Calculated properties

Crystal  Space group  System  Functional  Remark  Result
SiC  F-43m  C vacancy at the Si core of the 30° Shockley partial, Burgers vector 1/6⟨112⟩, line along ⟨110⟩, glide plane (111), core structure: glide set, with its core atoms paired along the line, one defect per 12.3 Å of line  dielectric-dependent r²SCAN hybrid on r²SCAN geometries  the same calculation in r2SCAN missed its lab check in Si  dislocation binding energy with the Fermi level at the middle of the band gap, positive if attractive, defect charge +2 in the bulk and +1 at the dislocation core 1.17 eV
Si  Fd-3m, No. 227  Ga_i at the Lomer dislocation, Burgers vector 1/2⟨110⟩, line along ⟨110⟩, glide plane (001), core structure: 5/7 ring, one defect per 15.4 Å of line  HSE06 on r²SCAN geometries  the same calculation in r2SCAN missed its lab check; the crystal between the cell's cores is strongly sheared  dislocation binding energy for a Fermi level 0.23 eV above the valence band maximum, positive if attractive 1.49 eV; dislocation binding energy for a Fermi level 0.93 eV above the valence band maximum, positive if attractive 1.93 eV